formula & space group & method & ε$_∞$ & lowest zone-centre optical mode frequency [1/cm] & ω$_{max}$(Γ) with LO–TO splitting [1/cm] & mean wavenumber of the polar vibrational modes [1/cm] \\
\hline
monoclinic vanadium dioxyfluoride & Cc & r²SCAN & 4.52 & 89 & 1056 & 198 \\